Simulation summary

Formula & Space group & System & Functional & Remark & Result \\
\hline
bare (111)-oriented copper surface & - & I atom (bonded to C, and to 2 Cu of the surface) of intact adsorbed EtI, coverage = 1.14/nm2 & r²SCAN on r²SCAN+rVV10 geometries & - & ground-state Bader charge of I 0.03 e; atoms-in-molecules (AIM) charge on I with the core vacancy present and its charge counted 0.23 e; Bader electrons gained by the adsorbate upon core-hole creation (overestimates the charge transfer) 0.80 \\
gaseous iodoethane (EtI) & - & I atom (bonded to C), in the isolated-molecule limit & r²SCAN on r²SCAN+rVV10 geometries & - & ground-state Bader charge of I -0.05 e; atoms-in-molecules (AIM) charge on I with the core vacancy present and its charge counted 0.51 e \\
OH-terminated amorphous HfO$_2$ (6.7 OH nm⁻²) & - & I atom (bonded to Hf, and to Hf of the surface) of intact adsorbed HfI4, coverage = 0.84/nm2 & r²SCAN on r²SCAN+rVV10 geometries & one small patch, and a learned potential made the glass & ground-state Bader charge of I -0.60 e; atoms-in-molecules (AIM) charge on I with the core vacancy present and its charge counted 0.06 e; Bader electrons gained by the adsorbate upon core-hole creation (overestimates the charge transfer) 0.15 \\
β-Si3N4(0001) with 6.0 NH2 and 6.0 NH per nm² & - & I atom (bonded to Ti; accepting an H bond from N; one of 4 alike) of intact adsorbed TiI4, coverage 0.67 per nm² & r²SCAN on r²SCAN+rVV10 geometries & a bond of the surface opens & ground-state Bader charge of I -0.52 e; atoms-in-molecules (AIM) charge on I with the core vacancy present and its charge counted 0.08 e; Bader electrons gained by the adsorbate upon core-hole creation (overestimates the charge transfer) 0.18; initial-state ΔBE(I 3d5/2) range across like atoms (max − min) 0.19 eV \\
bare NiAl(110) & - & I atom (bonded to Ti, and to Ni of the surface; one of 2 alike) of intact adsorbed TiI4, coverage 1.08 per nm² & r²SCAN on r²SCAN+rVV10 geometries & at best metastable, as a reacted form is lower & ground-state Bader charge of I -0.49 e; atoms-in-molecules (AIM) charge on I with the core vacancy present and its charge counted -0.06 e; Bader electrons gained by the adsorbate upon core-hole creation (overestimates the charge transfer) 0.69 \\
hydroxylated α-Al2O3(0001), with 15.3 bridging OH per nm² & - & I atom (bonded to Ti; accepting 2 H bonds from O; one of 4 alike) of intact adsorbed TiI4, coverage 0.73 per nm² & r²SCAN on r²SCAN+rVV10 geometries & - & ground-state Bader charge of I -0.49 e; atoms-in-molecules (AIM) charge on I with the core vacancy present and its charge counted 0.07 e; Bader electrons gained by the adsorbate upon core-hole creation (overestimates the charge transfer) 0.20; initial-state ΔBE(I 3d5/2) range across like atoms (max − min) 0.14 eV \\
bare C54-TiSi2(001) & - & I atom (bonded to Si, and to Ti of the surface; one of 2 alike) of intact adsorbed SiH2I2, coverage 0.64 per nm² & r²SCAN on r²SCAN+rVV10 geometries & the thin slab distorts; the surface is metastable, as it has a lower form; at best metastable, as a reacted form is lower & ground-state Bader charge of I -0.52 e; atoms-in-molecules (AIM) charge on I with the core vacancy present and its charge counted -0.06 e; Bader electrons gained by the adsorbate upon core-hole creation (overestimates the charge transfer) 0.87 \\
hydroxylated α-cristobalite SiO$_2$(101) (single silanols, 4.9 OH/nm²) & - & I atom (bonded to Zr; one of 4 alike) of intact adsorbed ZrI4, coverage = 0.61/nm2 & r²SCAN on r²SCAN+rVV10 geometries & - & ground-state Bader charge of I -0.47 e; atoms-in-molecules (AIM) charge on I with the core vacancy present and its charge counted 0.14 e; Bader electrons gained by the adsorbate upon core-hole creation (overestimates the charge transfer) 0.07; initial-state ΔBE(I 3d5/2) range across like atoms (max − min) 0.32 eV \\
bare NiSi(010), in the setting Pnma, whose b is the shortest axis & - & I atom (bonded to Si of the surface) of reacted HI (split into I (on Si) and H (on Si)), coverage 0.89 per nm² & r²SCAN on r²SCAN+rVV10 geometries & the thin slab distorts; the surface is metastable, as it has a lower form; other products may be lower & ground-state Bader charge of I -0.52 e; atoms-in-molecules (AIM) charge on I with the core vacancy present and its charge counted 0.00 e; Bader electrons gained by the adsorbate upon core-hole creation (overestimates the charge transfer) 0.48 \\
H/Ru(0001) (1 ML, fcc hollow) & - & I atom (in I3Si; bonded to Si; one of 3 alike) of reacted SiI4 (split into I3Si (on Ru) and I (on Ru)), coverage = 0.99/nm2 & r²SCAN on r²SCAN+rVV10 geometries & other products may be lower & ground-state Bader charge of I -0.46 e; atoms-in-molecules (AIM) charge on I with the core vacancy present and its charge counted 0.04 e; Bader electrons gained by the adsorbate upon core-hole creation (overestimates the charge transfer) 0.72 \\
bare (0001)-oriented cobalt surface & - & I atom (bonded to 3 Co of the surface; one of 2 alike) of reacted SiH2I2 (split into SiH (on Co), H (on Co) and 2 × I (on Co)), coverage = 1.19/nm2 & r²SCAN on r²SCAN+rVV10 geometries & other products may be lower & ground-state Bader charge of I -0.32 e; atoms-in-molecules (AIM) charge on I with the core vacancy present and its charge counted 0.03 e; Bader electrons gained by the adsorbate upon core-hole creation (overestimates the charge transfer) 0.75 \\
bare Si(100) in the p(2×2) buckled-dimer reconstruction & - & I atom (in I2Si; bonded to Si, and to Si of the surface; one of 2 alike) of reacted SiI4 (split into I2Si (on Si) and 2 × I (on Si)), coverage = 0.85/nm2 & r²SCAN on r²SCAN+rVV10 geometries & other products may be lower & ground-state Bader charge of I -0.38 e; atoms-in-molecules (AIM) charge on I with the core vacancy present and its charge counted 0.10 e; Bader electrons gained by the adsorbate upon core-hole creation (overestimates the charge transfer) 0.38 \\
TiN & Fm$\bar{3}$m & iodine trapped by the titanium vacancy, I adjacent to 6 N and 4 Ti & r2SCAN meta-GGA & - & partial charge on iodine from Bader analysis 0.26 e; volume of the I atom's Bader basin 17.2 Å³ \\
gaseous hydrogen iodide (HI) & - & I atom (bonded to H), isolated molecule & r²SCAN on r²SCAN+rVV10 geometries & - & ground-state Bader charge of I 0.04 e; atoms-in-molecules (AIM) charge on I with the core vacancy present and its charge counted 0.66 e \\
ZnSe & F$\bar{4}$3m & I_Se at the (111) CTB, rotation-type twin, total supercell charge +1 & r2SCAN meta-GGA & - & net atomic charge of I from Bader analysis, site nearest the fault plane -0.45 e; nearest-neighbor distance of I on the site nearest the fault plane 2.788 Å; Q$_{Bader}$(I), far from the fault -0.44 e; shortest bond length of I in the bulk-like region away from the fault 2.786 Å \\
bare a-InGaZnO$_4$ & - & I atom (bonded to 3 Zn of the surface) of reacted SiH2I2 (split into H2ISi (on O) and I (on Zn)), coverage = 0.86/nm2 & r²SCAN on r²SCAN+rVV10 geometries & one small patch, and a learned potential made the glass; other products may be lower & ground-state Bader charge of I -0.41 e; atoms-in-molecules (AIM) charge on I with the core vacancy present and its charge counted 0.17 e; Bader electrons gained by the adsorbate upon core-hole creation (overestimates the charge transfer) 0.36 \\
bare Mo(110) & - & I atom (bonded to Hf, and to Mo of the surface) of intact adsorbed HfI4, coverage 0.89 per nm² & r²SCAN on r²SCAN+rVV10 geometries & partly dissociated, with a bond stretched by over 18% & ground-state Bader charge of I -0.56 e; atoms-in-molecules (AIM) charge on I with the core vacancy present and its charge counted -0.08 e; Bader electrons gained by the adsorbate upon core-hole creation (overestimates the charge transfer) 0.73 \\